{"compound": "NiAl (CsCl structure) Σ3 (112)[1-10] STGB containing P substituted for Al", "system": "4.98 solute atoms per nm²", "method": "DFT-r2SCAN", "d_min(P-Ni) [Å]": 2.25, "d_min(P-Al) [Å]": 2.56, "P solute Bader net charge [e]": -0.81, "increase in normal expansion over the pure, solute-free grain boundary [Å]": -0.09}